{"compound": "YAu2Si2", "space_group": "I4/mmm", "method": "r2SCAN+SOC + Boltzmann transport", "remark": "the same calculation in r2SCAN missed its lab check", "electrical resistivity due to phonon scattering at 295 K, current along a [μΩ-cm]": 21.0, "phonon-limited electrical resistivity along c at 295 K [μΩ-cm]": 19.8, "direction-averaged phonon-limited resistivity at 295 K [μΩ-cm]": 20.6}
{"compound": "Sr", "space_group": "Im-3m", "method": "PBEsol + Boltzmann transport with electron-phonon scattering", "resistivity due to electron-phonon scattering at 295 K [μΩ-cm]": 20.2, "electron mean free path at 295 K, ρλ/ρph [nm]": 15.0}
{"compound": "B2 MgAu", "space_group": "Pm-3m", "method": "PBEsol + Boltzmann transport", "remark": "the same calculation in r2SCAN missed its lab check", "resistivity due to electron-phonon scattering at 295 K [μΩ-cm]": 5.58, "resistivity due to electron-phonon scattering at 373 K [μΩ-cm]": 7.10, "resistivity due to electron-phonon scattering at 673 K [μΩ-cm]": 12.9}
{"compound": "LiPdH", "space_group": "P4/mmm", "method": "RPBE + Boltzmann transport with electron-phonon scattering", "remark": "the same calculation in r2SCAN missed its lab check; the phonons aren't converged", "electrical resistivity due to phonon scattering at 295 K, current along a [μΩ-cm]": 17.3, "phonon-limited electrical resistivity along c at 295 K [μΩ-cm]": 10.4, "electron-phonon resistivity ρe-ph at 295 K (inverse of the orientationally averaged conductivity) [μΩ-cm]": 14.2, "electron mean free path at 295 K, ρλ/ρph [nm]": 10.9}
{"compound": "A15 Mo3Sn", "space_group": "Pm-3n", "method": "r2SCAN+SOC + Boltzmann transport", "remark": "the same calculation in r2SCAN missed its lab check", "resistivity due to electron-phonon scattering at 295 K [μΩ-cm]": 18.2, "resistivity due to electron-phonon scattering at 373 K [μΩ-cm]": 23.5, "resistivity due to electron-phonon scattering at 673 K [μΩ-cm]": 43.7}
{"compound": "CuAu-type MgIn", "method": "r2SCAN + Boltzmann transport with electron-phonon scattering", "remark": "this method missed its lab check", "electrical resistivity due to phonon scattering at 295 K, current along a [μΩ-cm]": 5.01, "phonon-limited electrical resistivity along c at 295 K [μΩ-cm]": 6.11, "electron-phonon resistivity ρe-ph at 295 K (inverse of the orientationally averaged conductivity) [μΩ-cm]": 5.33, "electron mean free path at 295 K, ρλ/ρph [nm]": 15.1}
{"compound": "IrSn2", "space_group": "Fm-3m", "method": "PBEsol + Boltzmann transport with electron-phonon scattering", "remark": "the same calculation in r2SCAN missed its lab check", "resistivity due to electron-phonon scattering at 295 K [μΩ-cm]": 15.7, "electron mean free path at 295 K, ρλ/ρph [nm]": 7.32}
{"compound": "Cu2TiAl", "space_group": "Fm-3m", "method": "r2SCAN + Boltzmann transport", "remark": "this method missed its lab check", "resistivity due to electron-phonon scattering at 295 K [μΩ-cm]": 15.5, "resistivity due to electron-phonon scattering at 373 K [μΩ-cm]": 19.9, "resistivity due to electron-phonon scattering at 673 K [μΩ-cm]": 36.6}
{"compound": "Zr4Al3", "space_group": "P6/mmm", "method": "r2SCAN+SOC + Boltzmann transport", "remark": "the same calculation in r2SCAN missed its lab check", "electrical resistivity due to phonon scattering at 295 K, current along a [μΩ-cm]": 29.9, "phonon-limited electrical resistivity along c at 295 K [μΩ-cm]": 14.8, "direction-averaged phonon-limited resistivity at 295 K [μΩ-cm]": 22.3}
{"compound": "CdI2-type NiTe2", "method": "r2SCAN + Boltzmann transport with electron-phonon scattering", "remark": "this method missed its lab check; without dispersion, so weakly bound layers or chains may lie too far apart", "electrical resistivity due to phonon scattering at 295 K, current along a [μΩ-cm]": 24.7, "phonon-limited electrical resistivity along c at 295 K [μΩ-cm]": 26.7, "electron-phonon resistivity ρe-ph at 295 K (inverse of the orientationally averaged conductivity) [μΩ-cm]": 25.3, "electron mean free path at 295 K, ρλ/ρph [nm]": 5.91}
{"compound": "Cr3Si-type Mo3Si", "method": "r2SCAN+SOC + Boltzmann transport", "remark": "the same calculation in r2SCAN missed its lab check", "resistivity due to electron-phonon scattering at 295 K [μΩ-cm]": 13.2, "resistivity due to electron-phonon scattering at 373 K [μΩ-cm]": 17.3, "resistivity due to electron-phonon scattering at 673 K [μΩ-cm]": 32.6}
{"compound": "LiCu2Ge", "space_group": "Fm-3m", "method": "PBEsol + Boltzmann transport", "remark": "the same calculation in r2SCAN missed its lab check", "resistivity due to electron-phonon scattering at 295 K [μΩ-cm]": 6.64, "resistivity due to electron-phonon scattering at 373 K [μΩ-cm]": 8.54, "resistivity due to electron-phonon scattering at 673 K [μΩ-cm]": 15.7}
{"compound": "CaCu5", "space_group": "P6/mmm", "method": "r2SCAN + Boltzmann transport", "remark": "this method missed its lab check", "electrical resistivity due to phonon scattering at 295 K, current along a [μΩ-cm]": 7.24, "phonon-limited electrical resistivity along c at 295 K [μΩ-cm]": 3.81, "direction-averaged phonon-limited resistivity at 295 K [μΩ-cm]": 5.57}
{"compound": "V3B4", "space_group": "Immm", "method": "PBEsol + Boltzmann transport", "remark": "the same calculation in r2SCAN missed its lab check", "electrical resistivity due to phonon scattering at 295 K, current along a [μΩ-cm]": 7.77, "electrical resistivity due to phonon scattering at 295 K, current along b [μΩ-cm]": 9.93, "phonon-limited electrical resistivity along c at 295 K [μΩ-cm]": 9.54, "direction-averaged phonon-limited resistivity at 295 K [μΩ-cm]": 8.97}
{"compound": "4H-Ag", "space_group": "P6_3/mmc", "method": "r2SCAN + Boltzmann transport", "electrical resistivity due to phonon scattering at 295 K, current along a [μΩ-cm]": 1.94, "phonon-limited electrical resistivity along c at 295 K [μΩ-cm]": 1.86, "direction-averaged phonon-limited resistivity at 295 K [μΩ-cm]": 1.91}
{"compound": "Re3N", "space_group": "P-6m2", "method": "r2SCAN + Boltzmann transport with electron-phonon scattering", "remark": "this method missed its lab check", "electrical resistivity due to phonon scattering at 295 K, current along a [μΩ-cm]": 16.7, "phonon-limited electrical resistivity along c at 295 K [μΩ-cm]": 10.8, "electron-phonon resistivity ρe-ph at 295 K (inverse of the orientationally averaged conductivity) [μΩ-cm]": 14.1, "electron mean free path at 295 K, ρλ/ρph [nm]": 6.07}
{"compound": "half-Heusler MgCuBi", "space_group": "F-43m", "method": "RPBE + Boltzmann transport with electron-phonon scattering", "remark": "the same calculation in r2SCAN missed its lab check", "resistivity due to electron-phonon scattering at 295 K [μΩ-cm]": 17.0, "electron mean free path at 295 K, ρλ/ρph [nm]": 16.0}
{"compound": "ScAu2In", "space_group": "Fm-3m", "method": "r2SCAN + Boltzmann transport with electron-phonon scattering", "remark": "this method missed its lab check; the phonons aren't converged", "resistivity due to electron-phonon scattering at 295 K [μΩ-cm]": 23.1, "electron mean free path at 295 K, ρλ/ρph [nm]": 4.82}
{"compound": "AlB2-type NbB2", "space_group": "P6/mmm", "method": "r2SCAN + Boltzmann transport", "remark": "this method missed its lab check", "electrical resistivity due to phonon scattering at 295 K, current along a [μΩ-cm]": 9.79, "phonon-limited electrical resistivity along c at 295 K [μΩ-cm]": 9.71, "direction-averaged phonon-limited resistivity at 295 K [μΩ-cm]": 9.77}
{"compound": "LuCd2", "space_group": "P6/mmm", "method": "PBEsol + Boltzmann transport", "remark": "the same calculation in r2SCAN missed its lab check; the phonons aren't converged; the lattice has imaginary phonons at 295 K in one or more functionals", "electrical resistivity due to phonon scattering at 295 K, current along a [μΩ-cm]": 17.6, "phonon-limited electrical resistivity along c at 295 K [μΩ-cm]": 13.2, "direction-averaged phonon-limited resistivity at 295 K [μΩ-cm]": 15.8}
{"compound": "Cu", "space_group": "Fm-3m", "method": "PBEsol + Boltzmann transport with electron-phonon scattering", "resistivity due to electron-phonon scattering at 295 K [μΩ-cm]": 1.62, "electron mean free path at 295 K, ρλ/ρph [nm]": 40.1}
{"compound": "D03 LaMg3", "method": "r2SCAN + Boltzmann transport with electron-phonon scattering", "remark": "this method missed its lab check", "resistivity due to electron-phonon scattering at 295 K [μΩ-cm]": 19.9, "electron mean free path at 295 K, ρλ/ρph [nm]": 8.75}
{"compound": "Heusler AgAuZn2", "method": "RPBE + Boltzmann transport with electron-phonon scattering", "remark": "the same calculation in r2SCAN missed its lab check", "resistivity due to electron-phonon scattering at 295 K [μΩ-cm]": 8.52, "electron mean free path at 295 K, ρλ/ρph [nm]": 10.4}
{"compound": "MnP-type RhSi", "method": "r2SCAN+SOC + Boltzmann transport", "remark": "the same calculation in r2SCAN missed its lab check", "electrical resistivity due to phonon scattering at 295 K, current along a [μΩ-cm]": 251, "electrical resistivity due to phonon scattering at 295 K, current along b [μΩ-cm]": 25.6, "phonon-limited electrical resistivity along c at 295 K [μΩ-cm]": 68.7, "direction-averaged phonon-limited resistivity at 295 K [μΩ-cm]": 52.0}